First-principles data

CSi3Sn4 (P3m1, trigonal), +1.5% equibiaxial strain in (0001)
functional: r2SCAN
lowest zone-center optical phonon frequency (negative if imaginary): 47.15 cm⁻¹